Simulation summary

Q: What does DFT-r2SCAN give for Fe substituting for Ni in Pd3Ni (space group C2/m) (1 in 8)?
A: The electronic density of states near the Fermi level (within about 0.4 eV) is 0.983 states/eV per atom, the spin polarization P close to the Fermi level is -48.21 %, the total magnetic moment per cell is 19.11 μB and the max. atomic spin moment ms is 3.577 μB.

Q: What does DFT-PBEsol give for Ni₅Cr (space group P6̄2m, hexagonal)?
A: The ΔEf is 0.00 eV per atom.

Q: What does HISS give for a 2D slab of scandium sesquiselenide (Sc₂Se₃)?
A: The CBM depth below vacuum is 4.62 eV.

Q: What does DFT (LDA) give for a neutral missing Al atom (V_Al) (site 1 of 3) in Al₆Ag (space group I4/mmm, tetragonal) (35 atoms/cell) (remark: doubtful)?
A: The electronic density of states near the Fermi level (within about 0.4 eV) is 0.318 states/eV per atom.

Q: What does DFT-PBEsol give for CuS2 (space group R-3m)?
A: The ΔEf is -0.17 eV per atom.

Task: estimate the TM result for InCdGaZr₅ (space group Ima2, orthorhombic) (remark: doubtful: it includes the strain energy of another functional's geometry).
Answer: ΔEf -0.34 eV per atom

Task: estimate the rVV10 result for Mo₃ZrS₈ (space group Imm2, orthorhombic).
Answer: electronic density of states near the Fermi level (within about 0.4 eV) 0.319 states/eV per atom

Task: estimate the r²SCAN+rVV10 result for PdMnO₄ (space group P2₁/c, monoclinic).
Answer: max. atomic spin moment ms 2.518 μB

Q: What does r²SCAN+SOC give for a neutral missing Ba atom (V_Ba) in PdBaP (space group P6̄m2, hexagonal) (24-atom host supercell, chemical potentials taken from the elemental phases)?
A: The defect formation energy is 4.43 eV.

Q: What does r²SCAN+SOC give for a Bi-for-Fe substitution (Bi_Fe) in Fe₃Ge (space group Pm3̄m, cubic) (8.33% Bi doping)?
A: The electronic density of states near the Fermi level (within about 0.4 eV) is 0.559 states/eV per atom, the total magnetic moment per cell is 29.99 μB, the max. atomic spin moment ms is 2.819 μB and the maximum on-site orbital magnetic moment (absolute value) is 0.068 μB.

Task: estimate the DFT-r2SCAN result for a Fe-for-Ge substitution (Fe_Ge) in ilmenite-type zinc metagermanate (space group R3̄, rhombohedral) (1 in every 8 substituted).
Answer: ΔE_sub 1.84 eV

Task: estimate the DFT-HSE06 result for an Ag-for-Al substitution (Ag_Al) in rhombohedral lanthanum aluminium oxide (space group R3̄c, rhombohedral) (1 in every 8 substituted).
Answer: theoretical maximum bandgap in the neighbourhood of the Fermi energy 2.998 eV, theoretical energy gap between occupied and unoccupied states 2.269 eV, total magnetic moment per cell 2 μB and max. atomic spin moment ms 0.886 μB
Experiment gives undoped LaAlO3 (perovskite, R-3c) a band gap of 5.6 eV.